[optB88-vdW] Al6 As1 Ga2 N4 Sb3 in #8, +1.5% [010] uniaxial strain: N(E) within ~0.4 eV of EF = 0.202 states/eV per atom
[rev-vdW-DF2] NbS2 in Pa-3: N(E) within ~0.4 eV of EF = 1.025 states/eV per atom, structural energy difference relative to the R3m form = 397.2 meV atom⁻¹